DFT results

- P63/mmc Ti2AlC(0001) on F-43m ZnSe(110), fit 2: r2SCAN+rVV10 (remark: this method failed a lab check: work of separation) work of separation 2.70 J/m²
- β-MoGe2: DFT (r2SCAN) density 8.88 g/cm³, energy above competing phases 47 meV/atom, cohesive energy 4.56 eV/atom, states at Fermi level 0.12 per eV per atom [experiment: density 8.91 g/cm³ (β, MoSi2 type, calculated from X-ray cell)]
- GaAs/GaAs0.4375P0.5625 interface, pseudomorphic on GaAs0.5P0.5(001): HSE06 with spin–orbit coupling electron barrier from the first layer into the second 0.242 eV, hole barrier from the first layer into the second 0.344 eV, computed first layer's gap 1.41 eV, computed second layer's gap 1.99 eV
- monoclinic Te2O5(100) deposited on rhombohedral Al2O3(0001), coincidence cell 3: r2SCAN+rVV10 work of separation 1.25 J/m², shortest distance across 1.80 Å, interface dipole 1.73 eV